First-principles data

When the Li4SrAs2 (11-20) surface [#166] (8.7 Å slab) is calculated with HSE06 hybrid DFT, the mean distance to the nearest neighbour is 2.594 Å, the distance between the film's outermost nuclei is 6.800 Å and the shortest distance between two atoms is 2.405 Å. We ran r2SCAN meta-GGA on the (100) surface of BaPtPdIn2 [P4/nmm] (9.5 Å film) and found that its mean distance to the nearest neighbour is 2.780 Å, its distance between the film's outermost nuclei is 7.855 Å and its shortest distance between two atoms is 2.668 Å. When the Rb2KRhCl6 (10-10) surface [#164] (12.1 Å slab) is calculated with HSE06 hybrid DFT, the mean distance to the nearest neighbour is 2.608 Å, the distance between the film's outermost nuclei is 10.15 Å and the shortest distance between two atoms is 2.353 Å. We ran DFT (PBEsol) on the CoS2 (001) surface [#205] (10.8 Å slab) and found that its mean distance to the nearest neighbour is 2.173 Å, its distance between the film's outermost nuclei is 9.412 Å and its shortest distance between two atoms is 2.160 Å. When the U2SbN2 (101) surface [#139] (10.9 Å slab) is calculated with DFT (PBEsol), the mean distance to the nearest neighbour is 2.352 Å, the distance between the film's outermost nuclei is 9.377 Å and the shortest distance between two atoms is 2.093 Å. When the (100) surface of Ag2CuPS4 [I-4] (8.3 Å film) is calculated with r2SCAN meta-GGA, the mean distance to the nearest neighbour is 2.167 Å, the distance between the film's outermost nuclei is 8.666 Å and the shortest distance between two atoms is 1.999 Å. We ran DFT (PBEsol) on the NaAgN2O4 (100) surface [#43] (3.8 Å slab) and found that its mean distance to the nearest neighbour is 1.499 Å, its distance between the film's outermost nuclei is 2.871 Å and its shortest distance between two atoms is 1.243 Å. We ran r2SCAN meta-GGA on the (11-20) surface of Hf4AuC2P [P-6m2] (8.3 Å film) and found that its mean distance to the nearest neighbour is 2.328 Å, its distance between the film's outermost nuclei is 7.423 Å and its shortest distance between two atoms is 2.153 Å. When the Pd5CuGa6 (010) surface [#65] (6.5 Å slab) is calculated with r2SCAN meta-GGA, the mean distance to the nearest neighbour is 2.610 Å, the distance between the film's outermost nuclei is 4.566 Å and the shortest distance between two atoms is 2.569 Å. We ran r2SCAN meta-GGA on the AgHg2InS4 (010) surface [#8] (6.2 Å slab) and found that its mean distance to the nearest neighbour is 2.395 Å, its distance between the film's outermost nuclei is 5.628 Å and its shortest distance between two atoms is 2.319 Å. When a slab cut parallel to the (110) plane of Mg3RhCu2 (thickness of about 9 Å, with substitution of the outermost Mg by Zn) is calculated with DFT (PBEsol), the mean distance to the nearest neighbour is 2.529 Å, the height between the outermost atoms is 6.648 Å and the distance from a replaced site to the nearest atom of the rest of the film is 2.425 Å. We ran r2SCAN meta-GGA on the (010) surface of Ge3SiC [Cm] (3.7 Å film) and found that its mean distance to the nearest neighbour is 2.055 Å, its distance between the film's outermost nuclei is 3.766 Å and its shortest distance between two atoms is 1.805 Å. When the SrRhZn (100) surface [#129] (9.0 Å slab) is calculated with r2SCAN meta-GGA, the mean distance to the nearest neighbour is 2.633 Å, the distance between the film's outermost nuclei is 7.073 Å and the shortest distance between two atoms is 2.439 Å. We ran DFT (PBEsol) on the AgIn4 (100) surface [#87] (3.4 Å slab) and found that its mean distance to the nearest neighbour is 2.909 Å, its distance between the film's outermost nuclei is 2.609 Å and its shortest distance between two atoms is 2.903 Å. When the LaZnPO (101) surface [#129] (10.9 Å slab) is calculated with HSE06 hybrid DFT, the mean distance to the nearest neighbour is 2.353 Å, the distance between the film's outermost nuclei is 9.937 Å and the shortest distance between two atoms is 2.204 Å. When the Zr6In2N (111) surface [#225] (15.4 Å slab) is calculated with r2SCAN meta-GGA, the mean distance to the nearest neighbour is 2.457 Å, the distance between the film's outermost nuclei is 13.30 Å and the shortest distance between two atoms is 2.206 Å. When the (001) surface of NaScGe2O6 [C2/c] (8.0 Å film) is calculated with HSE06 hybrid DFT, the mean distance to the nearest neighbour is 1.803 Å, the distance between the film's outermost nuclei is 7.723 Å and the shortest distance between two atoms is 1.667 Å. We ran r2SCAN meta-GGA on the Ti4SbN2S (11-20) surface [#187] (7.9 Å slab) and found that its mean distance to the nearest neighbour is 2.180 Å, its distance between the film's outermost nuclei is 7.416 Å and its shortest distance between two atoms is 1.963 Å. When the (100) surface of Au3Ag2In2 [C2/m] (5.9 Å film) is calculated with DFT (PBEsol), the mean distance to the nearest neighbour is 2.806 Å, the distance between the film's outermost nuclei is 4.693 Å and the shortest distance between two atoms is 2.793 Å. We ran r2SCAN meta-GGA on the Mg2Pd3Sn3 (10-11) surface [#193] (10.9 Å slab) and found that its mean distance to the nearest neighbour is 2.677 Å, its distance between the film's outermost nuclei is 10.73 Å and its shortest distance between two atoms is 2.581 Å. We ran r2SCAN meta-GGA on the Ta2Rh3 (100) surface [#43] (9.4 Å slab) and found that its mean distance to the nearest neighbour is 2.577 Å, its distance between the film's outermost nuclei is 7.865 Å and its shortest distance between two atoms is 2.516 Å. We ran DFT (PBEsol) on the VS (11-20) surface [#187] (9.3 Å slab) and found that its mean distance to the nearest neighbour is 2.326 Å, its distance between the film's outermost nuclei is 8.163 Å and its shortest distance between two atoms is 2.295 Å. We ran r2SCAN meta-GGA on the Ba2Si (001) surface [#62] (19.9 Å slab) and found that its mean distance to the nearest neighbour is 3.316 Å, its distance between the film's outermost nuclei is 18.57 Å and its shortest distance between two atoms is 3.232 Å. We ran r2SCAN meta-GGA on the (110) surface of Y5AgIn4 [P4/mmm] (10.0 Å film) and found that its mean distance to the nearest neighbour is 3.167 Å, its distance between the film's outermost nuclei is 7.815 Å and its shortest distance between two atoms is 2.946 Å. When the BaPdSbO6 (11-20) surface [#149] (7.9 Å slab) is calculated with DFT (PBEsol), the mean distance to the nearest neighbour is 1.992 Å, the distance between the film's outermost nuclei is 7.311 Å and the shortest distance between two atoms is 1.828 Å. We ran HSE06 hybrid DFT on the CsTiSeS2 (100) surface [#2] (16.1 Å slab) and found that its mean distance to the nearest neighbour is 2.532 Å, its distance between the film's outermost nuclei is 14.44 Å and its shortest distance between two atoms is 2.145 Å. When the TiRhCu2 (100) surface [#139] (5.3 Å slab) is calculated with r2SCAN meta-GGA, the mean distance to the nearest neighbour is 2.483 Å, the distance between the film's outermost nuclei is 3.536 Å and the shortest distance between two atoms is 2.454 Å. We ran r2SCAN meta-GGA on the VCr5 (010) surface [#65] (18.0 Å slab) and found that its mean distance to the nearest neighbour is 2.434 Å, its distance between the film's outermost nuclei is 16.11 Å and its shortest distance between two atoms is 2.386 Å. When a 2D form of SnB2O3F2 [#157] (2-layer slab) is calculated with rVV10, the mean distance to the nearest neighbour is 1.518 Å, the height between the outermost atoms is 8.474 Å and the mean spacing of the layers is 5.334 Å. When the (110) surface of Mg3Y2Sc [P4/mmm] (10.4 Å film) is calculated with r2SCAN meta-GGA, the mean distance to the nearest neighbour is 3.165 Å, the distance between the film's outermost nuclei is 8.137 Å and the shortest distance between two atoms is 3.039 Å. We ran r2SCAN+D3(BJ) on a 2D form of Zr3VS8 [#166] (1L) and found that its mean distance to the nearest neighbour is 2.476 Å, its height between the outermost atoms is 2.953 Å and its lattice constant a is 7.184 Å. We ran r2SCAN meta-GGA on the LaYCo2 (010) surface [#38] (4.0 Å slab) and found that its mean distance to the nearest neighbour is 2.517 Å, its distance between the film's outermost nuclei is 2.777 Å and its shortest distance between two atoms is 2.268 Å.